Computed values

[the Wannier-Mott model (on r2SCAN's masses and permittivity)] gamma-GaSe (R3m, no. 160) (remark: by the Wannier-Mott model): theoretical binding energy of the exciton that the optical gap counts = 0.02 eV
[the Wannier-Mott model (on r2SCAN's masses and permittivity)] defect stannite ZnGa2Se4 (I-42m) (remark: by the Wannier-Mott model): theoretical binding energy of the exciton that the optical gap counts = 0.03 eV
[the Wannier-Mott model (on r2SCAN's masses and permittivity)] Cd1 Lu6 O12 Sn1 (R3, no. 146) (remark: by the Wannier-Mott model): theoretical binding energy of the exciton that the optical gap counts = 0.29 eV
[the Wannier-Mott model (on r2SCAN's masses and permittivity)] BaSi2As2 (P42mc) (remark: by the Wannier-Mott model): theoretical binding energy of the exciton that the optical gap counts = 0.02 eV
[the Wannier-Mott model (on r2SCAN's masses and permittivity)] ordered Mg0.25Cd0.75Te (P-43m, no. 215) (remark: by the Wannier-Mott model): theoretical binding energy of the exciton that the optical gap counts = 0.03 eV
[the Wannier-Mott model (on r2SCAN's masses and permittivity)] Ga1 In1 Mg1 Se4 (I-4, no. 82) (remark: by the Wannier-Mott model): theoretical binding energy of the exciton that the optical gap counts = 0.05 eV
[the Wannier-Mott model (on r2SCAN's masses and permittivity)] Al1 Li1 Te2 (I-42d, no. 122) (remark: by the Wannier-Mott model): theoretical binding energy of the exciton that the optical gap counts = 0.09 eV
[the Wannier-Mott model (on r2SCAN's masses and permittivity)] I2 O5 W2 (C2/c, no. 15) (remark: by the Wannier-Mott model): theoretical binding energy of the exciton that the optical gap counts = 0.04 eV